Computed values

r2SCAN with spin–orbit coupling gives monoclinic PTeS3 (space group P2_1/c) a spin splitting ΔEVB of 0.00 meV, a valence-band spin-splitting coefficient α of 0.00 eV Å, a CB spin splitting of 0.00 meV and a conduction-band spin-splitting constant α of 0.00 eV Å.
r²SCAN predicts that alpha-quartz-type BeF2 has a Pugh's ductility index (B/G) of 0.95, a longitudinal wave velocity of 4.92 km/s, a shear sound velocity of 3.25 km/s, a mean sound velocity vm of 3.56 km/s, a θ_Debye of 479 K and a minimum lattice thermal conductivity of 1.3 W/m·K. When BeF2 (amorphous) is measured, the Debye temperature is 390 K (low-temperature limit).